First-principles data

c-In2O3, sodium-for-indium substitution, charge 0, on the In site with 6 O at 2.13 to 2.23 Å, atom: Na with 6 O at 2.22 to 2.31 Å, part of the defect by r2SCAN ΔSCF (remark: such values missed their lab check, which had only other elements) -> Na 1s core-level binding energy shift relative to substitutional Na on the In site in charge state -2 0.64 eV, initial-state Na 1s binding-energy shift with respect to the Na_In defect with charge -2 0.68 eV, final-state relaxation contribution to the Na 1s BE shift (reference: Na on the In sublattice at charge -2) -0.04 eV
alpha-quartz SiO2, complex of interstitial sodium and a nitrogen-for-oxygen substitution, charge 0, atom: Na with 5 O at 2.19 to 2.64 Å, 1 N at 2.32 Å and 3 Si at 2.79 to 2.82 Å, part of the defect by PBEsol ΔSCF on r2SCAN geometries (remark: such values missed their lab check, which had only other elements) -> ΔEB(Na 1s) relative to Na_i (q = +1) -1.54 eV
zincite (ZnO), complex of a sodium-for-zinc substitution and a fluorine-for-oxygen substitution, charge 0, atom: Na with 3 O at 2.16 to 2.18 Å and 1 F at 2.19 Å, part of the defect by HSE06 ΔSCF on r2SCAN geometries (remark: such values missed their lab check, which had only other elements) -> Na 1s core-level binding energy shift relative to substitutional Na on the Zn site in charge state -1 0.97 eV
c-Si, complex of interstitial sodium and substitutional gallium, charge 0, atom: Na with 1 Ga at 2.50 Å and 9 Si at 2.53 to 2.79 Å, part of the defect by HSE06 ΔSCF on r2SCAN geometries (remark: such values missed their lab check, which had only other elements; one k-point can split like atoms by about 0.3 eV) -> ΔEB(Na 1s) relative to Na_i (q = +1) -0.52 eV